Calculated properties

crystal	space group	system	method	E_vac − E_F [eV]
IrTi5	No. 65	(131) slab	DFT (r2SCAN)	4.2